Simulation summary

Q: What does HSE06 on r²SCAN geometries give for an O atom (bonded to 3 In; to 4 In without the defect; 1.76 Å from the defect) at an O vacancy (charge +2; the missing O was bonded to 4 In and 1 Zn; nearest metals Zn at 2.3 Å, In at 2.4 Å, In at 2.4 Å, In at 2.5 Å and In at 2.8 Å) in amorphous oxide of In and Zn in the atomic ratio 2:1 (remark: such values missed their lab check; a learned potential made the glass; includes a lasting rearrangement of the glass)?
A: The quadrupole coupling C_Q of ¹⁷O is 4.17 MHz.

Task: estimate the DFT-r2SCAN result for an O atom (bonded to 2 Ga and 2 Zn; 2.69 Å from the defect) at an O vacancy holding one H (charge -1; as H on metal; the missing O was bonded to 1 In, 1 Ga and 2 Zn; nearest metals Zn at 1.5 Å, Ga at 1.7 Å, Zn at 2.0 Å, In at 2.6 Å and Ga at 3.5 Å) in amorphous mixed oxide of indium, gallium and zinc in the atomic proportions 1:3:6 (remark: such values missed their lab check; a learned potential made the glass; metals trap two of the electrons, and in HSE06 such forms are almost never as stable as charge +1; the sign means little, as η is near 1).
Answer: quadrupole coupling C_Q of ¹⁷O 2.56 MHz and field-gradient asymmetry η 0.95

Q: What does DFT-r2SCAN give for an O atom (bonded to 4 In; 2.72 Å from the defect) at an O vacancy holding one H (charge -1; as H on metal; the missing O was bonded to 3 In; nearest metals In at 1.4 Å, In at 2.2 Å, In at 2.6 Å, In at 3.6 Å and Ga at 3.8 Å) in amorphous mixed oxide of indium, gallium and zinc in the atomic proportions 4:1:1 (remark: such values missed their lab check; a learned potential made the glass; metals trap two of the electrons, and in HSE06 such forms are almost never as stable as charge +1; includes a lasting rearrangement of the glass)?
A: The quadrupole coupling C_Q of ¹⁷O is -2.37 MHz and the field-gradient asymmetry η is 0.61.

Task: estimate the LAK on r²SCAN geometries result for an O atom (bonded to 3 Ga at 1.86 to 1.91 Å) in amorphous oxide of Ga and Zn in the atomic ratio 5:1 (melt-quench model no. 4, without defects) (remark: such values missed their lab check; a learned potential made the glass).
Answer: quadrupole coupling C_Q of ¹⁷O 5.13 MHz

Task: estimate the r²SCAN with semicore states result for an O atom (bonded to 3 Ga at 1.87 to 1.89 Å) in amorphous mixed oxide of indium, gallium and zinc in the atomic proportions 1:4:1 (melt-quench model no. 8, without defects) (remark: such values missed their lab check; a learned potential made the glass).
Answer: quadrupole coupling C_Q of ¹⁷O 6.01 MHz

Q: What does LAK on r²SCAN geometries give for an O atom (bonded to 4 Zn; 3.17 Å from the defect) at interstitial H (charge -1; as H on metal; nearest metals Zn at 1.7 Å, Zn at 1.8 Å, Zn at 2.9 Å, Zn at 3.0 Å and Ga at 3.1 Å) in amorphous oxide of Ga and Zn in the atomic ratio 1:5 (remark: such values missed their lab check; a learned potential made the glass; usually not the lowest form at this charge)?
A: The quadrupole coupling C_Q of ¹⁷O is 2.37 MHz.

Q: What does DFT-r2SCAN give for an O atom (bonded to 1 In and 2 Zn; 3.24 Å from the defect) at an O vacancy (charge +2; the missing O was bonded to 1 In, 1 Ga and 2 Zn; nearest metals Ga at 2.3 Å, Zn at 2.3 Å, Zn at 2.5 Å, In at 2.6 Å and Zn at 3.1 Å) in amorphous mixed oxide of indium, gallium and zinc in the atomic proportions 3:2:1 (remark: such values missed their lab check; a learned potential made the glass)?
A: The quadrupole coupling C_Q of ¹⁷O is 6.84 MHz and the field-gradient asymmetry η is 0.54.

Task: estimate the LAK on r²SCAN geometries result for an O atom (bonded to 3 In and 1 Zn at 2.13 to 2.33 Å) in amorphous oxide of In and Zn in the atomic ratio 1:2 (melt-quench model no. 7, without defects) (remark: such values missed their lab check; a learned potential made the glass).
Answer: quadrupole coupling C_Q of ¹⁷O -2.76 MHz

Task: estimate the LAK on r²SCAN geometries result for an O atom (bonded to 2 In, 1 Ga and 1 Zn; 3.57 Å from the defect) at an O vacancy (charge +2; the missing O was bonded to 1 In, 1 Ga and 1 Zn; nearest metals In at 2.3 Å, Zn at 2.7 Å, Zn at 2.7 Å, Ga at 3.2 Å and Ga at 3.4 Å) in amorphous mixed oxide of indium, gallium and zinc in the atomic proportions 4:2:3 (remark: such values missed their lab check; a learned potential made the glass; includes a lasting rearrangement of the glass).
Answer: quadrupole coupling C_Q of ¹⁷O 3.06 MHz

Task: estimate the HSE06 on r²SCAN geometries result for an O atom (bonded to 1 In and 3 Zn; 2.50 Å from the defect) at an O vacancy holding one H (charge -1; as H on metal; the missing O was bonded to 1 In, 1 Ga and 1 Zn; nearest metals Zn at 1.5 Å, Ga at 1.8 Å, In at 2.0 Å, Ga at 2.7 Å and Zn at 3.5 Å) in amorphous mixed oxide of indium, gallium and zinc in the atomic proportions 2:1:1 (remark: such values missed their lab check; a learned potential made the glass; the structure isn't a minimum in HSE06; it may ionize in a larger cell; metals trap two of the electrons, and in HSE06 such forms are almost never as stable as charge +1).
Answer: quadrupole coupling C_Q of ¹⁷O -2.61 MHz

Q: What does DFT-r2SCAN give for an O atom (bonded to 3 In; to 3 In and 1 Ga without the defect; 2.90 Å from the defect) at an O vacancy (charge 0; the missing O was bonded to 4 In; nearest metals In at 1.7 Å, In at 2.3 Å, In at 2.6 Å, In at 2.7 Å and Ga at 2.9 Å) in amorphous oxide of In and Ga in the atomic ratio 3:1 (remark: such values missed their lab check; a learned potential made the glass; it may ionize in a larger cell)?
A: The quadrupole coupling C_Q of ¹⁷O is -3.21 MHz and the field-gradient asymmetry η is 0.55.

Task: estimate the DFT-r2SCAN result for an O atom (bonded to 3 In; 3.49 Å from the defect) at an O vacancy with one H 3.7 Å away (charge -1; as H on metal; the missing O was bonded to 1 In and 2 Ga; the metals nearest to the vacant site are In at 1.5 Å, In at 2.0 Å, In at 2.4 Å, In at 3.3 Å and Ga at 3.3 Å) in amorphous oxide of In and Ga in the atomic ratio 1:1 (remark: such values missed their lab check; a learned potential made the glass; it may ionize in a larger cell; metals trap two of the electrons, and in HSE06 such forms are almost never as stable as charge +1).
Answer: quadrupole coupling C_Q of ¹⁷O 5.67 MHz and field-gradient asymmetry η 0.84

Q: What does HSE06 on r²SCAN geometries give for an O atom (bonded to 3 In and 1 Zn; to 3 In without the defect; 3.28 Å from the defect) at interstitial H (charge +1; as a hydroxyl; nearest metals Ga at 2.5 Å, In at 2.6 Å, Zn at 2.7 Å, In at 2.8 Å and Ga at 2.8 Å) in amorphous In-Ga-Zn oxide (In:Ga:Zn = 2:3:1) (remark: such values missed their lab check; a learned potential made the glass)?
A: The quadrupole coupling C_Q of ¹⁷O is 1.40 MHz.

Task: estimate the LAK on r²SCAN geometries result for an O atom (bonded to 2 Ga and 2 Zn; 2.88 Å from the defect) at interstitial H (charge -1; as a hydroxyl; nearest metals Ga at 2.2 Å, Ga at 2.2 Å, Zn at 2.4 Å, Ga at 2.9 Å and Ga at 3.1 Å) in amorphous oxide of Ga and Zn in the atomic ratio 2:1 (remark: such values missed their lab check; a learned potential made the glass; metals trap two of the electrons).
Answer: quadrupole coupling C_Q of ¹⁷O 2.41 MHz

Q: What does LAK on r²SCAN geometries give for an O atom (bonded to 1 In, 1 Ga and 2 Zn at 1.86 to 2.32 Å) in amorphous In-Ga-Zn oxide (In:Ga:Zn = 1:1:2) (defect-free, quenched sample 7) (remark: such values missed their lab check; a learned potential made the glass)?
A: The quadrupole coupling C_Q of ¹⁷O is -2.01 MHz.

Task: estimate the HSE06 on r²SCAN geometries result for an O atom (bonded to 2 In, 1 Ga and 1 Zn; to 1 In, 1 Ga and 1 Zn without the defect; 3.05 Å from the defect) at an O vacancy holding one H (charge -1; as H on metal; the missing O was bonded to 2 In and 1 Ga; nearest metals Zn at 1.6 Å, Ga at 1.7 Å, In at 2.3 Å, In at 2.5 Å and In at 3.7 Å) in amorphous mixed oxide of indium, gallium and zinc in the atomic proportions 1:2:1 (remark: such values missed their lab check; a learned potential made the glass; metals trap two of the electrons, and in HSE06 such forms are almost never as stable as charge +1).
Answer: quadrupole coupling C_Q of ¹⁷O 2.67 MHz

Q: What does DFT-r2SCAN give for an O atom (neighbours In at 2.10 Å (which has 5 O), In at 2.11 Å (6 O), In at 2.15 Å (6 O); 3.66 Å from the defect) at interstitial H (charge -1; as H on metal; nearest metals Ga at 1.7 Å, In at 1.9 Å, In at 2.9 Å, In at 3.2 Å and Ga at 3.6 Å) in amorphous oxide of In and Ga in the atomic ratio 2:1 (remark: such values missed their lab check; a learned potential made the glass; usually not the lowest form at this charge)?
A: The quadrupole coupling C_Q of ¹⁷O is 4.72 MHz and the field-gradient asymmetry η is 0.26.

Q: What does HSE06 on r²SCAN geometries give for an O atom (bonded to 2 Ga and 1 Zn; 3.84 Å from the defect) at an O vacancy with one H 3.5 Å away (charge -1; as H on metal; the missing O was bonded to 3 In and 1 Ga; the metals nearest to the vacant site are In at 1.6 Å, In at 1.8 Å, In at 2.2 Å, Zn at 3.5 Å and Ga at 3.6 Å) in InGaZnO4 with an amorphous structure (remark: such values missed their lab check; a learned potential made the glass; metals trap two of the electrons, and in HSE06 such forms are almost never as stable as charge +1)?
A: The quadrupole coupling C_Q of ¹⁷O is 6.20 MHz.

Q: What does DFT-r2SCAN give for an O atom (bonded to 3 Ga; 2.54 Å from the defect) at an O vacancy (charge +2; the missing O was bonded to 3 Ga; nearest metals Ga at 1.4 Å, Ga at 2.0 Å, Ga at 2.3 Å, Ga at 2.7 Å and Ga at 3.3 Å) in Ga2O3 with an amorphous structure (remark: such values missed their lab check; a learned potential made the glass; the sign means little, as η is near 1)?
A: The quadrupole coupling C_Q of ¹⁷O is 5.13 MHz and the field-gradient asymmetry η is 0.91.

Task: estimate the LAK on r²SCAN geometries result for an O atom (bonded to 2 Ga and 2 Zn; 3.06 Å from the defect) at interstitial H (charge -1; as H on metal; nearest metals Ga at 1.6 Å, In at 1.9 Å, Zn at 2.7 Å, Zn at 3.0 Å and Ga at 3.2 Å) in amorphous mixed oxide of indium, gallium and zinc in the atomic proportions 2:1:3 (remark: such values missed their lab check; a learned potential made the glass; usually not the lowest form at this charge).
Answer: quadrupole coupling C_Q of ¹⁷O -2.68 MHz

Q: What does HSE06 on r²SCAN geometries give for an O atom (bonded to 2 In and 2 Zn; to 2 In and 1 Zn without the defect; 3.36 Å from the defect) at interstitial H (charge +1; as a hydroxyl; nearest metals Zn at 2.4 Å, Zn at 2.4 Å, Zn at 2.5 Å, Zn at 2.5 Å and In at 3.0 Å) in amorphous oxide of In and Zn in the atomic ratio 1:3 (remark: such values missed their lab check; a learned potential made the glass; includes a lasting rearrangement of the glass)?
A: The quadrupole coupling C_Q of ¹⁷O is -3.59 MHz.

Task: estimate the DFT-r2SCAN result for an O atom (bonded to 1 Ga and 2 Zn; to 1 In, 1 Ga and 2 Zn without the defect; 1.90 Å from the defect) at an O vacancy with one H 3.9 Å away (charge -1; as H on metal; the missing O was bonded to 2 Ga and 1 Zn; the metals nearest to the vacant site are Zn at 1.2 Å, Ga at 1.8 Å, Ga at 2.2 Å, Zn at 3.1 Å and Zn at 3.6 Å) in amorphous mixed oxide of indium, gallium and zinc in the atomic proportions 1:3:2 (remark: such values missed their lab check; a learned potential made the glass; metals trap two of the electrons, and in HSE06 such forms are almost never as stable as charge +1; includes a lasting rearrangement of the glass).
Answer: quadrupole coupling C_Q of ¹⁷O 4.61 MHz and field-gradient asymmetry η 0.50

Q: What does HSE06 on r²SCAN geometries give for an O atom (bonded to 3 In; to 4 In without the defect; 2.39 Å from the defect) at an O vacancy (charge +2; the missing O was bonded to 4 In; nearest metals In at 2.1 Å, In at 2.1 Å, In at 2.6 Å, In at 3.0 Å and In at 3.5 Å) in In2O3 with an amorphous structure (remark: such values missed their lab check; a learned potential made the glass)?
A: The quadrupole coupling C_Q of ¹⁷O is 4.67 MHz.

Task: estimate the DFT-r2SCAN result for an O atom (bonded to 4 Zn; 3.75 Å from the defect) at an O vacancy (charge 0; the missing O was bonded to 3 Ga; nearest metals Ga at 1.5 Å, Ga at 1.9 Å, Ga at 2.1 Å, Zn at 3.2 Å and Zn at 3.6 Å) in amorphous Ga-Zn oxide (Ga:Zn = 1:1) (remark: such values missed their lab check; a learned potential made the glass; includes a lasting rearrangement of the glass).
Answer: quadrupole coupling C_Q of ¹⁷O 2.52 MHz and field-gradient asymmetry η 0.74